First-principles data

| crystal | symmetry | method | remark | magnetic moment [μB per atom] |
|---|---|---|---|---|
| Cu₂₀Zn₃Be₇O₄₀ | I4̄m2, No. 119 | r²SCAN | the magnetic order is undecided | 0.57 |
| MgSbO(PO₄) | C2/c, No. 15 | r2SCAN+U+rVV10 | - | 0.00 |
| V₄Mn₂C₅ | R3̄m, No. 166 | r²SCAN | - | 0.00 |
| NiGe4 | I4/mmm | r²SCAN | - | 0.00 |
| CrRuTcO3F6 | P3c1 | r2SCAN+U | - | 0.00 |
| Sn₃Se₅ | C2/m, No. 12 | r2SCAN+rVV10 | - | 0.00 |
| Na3AcOs2Si2O12 | Pn-3 | HSE06 | - | 0.00 |
| Sc₂CrMoN₅ | P3m1, No. 156 | r²SCAN | - | 0.00 |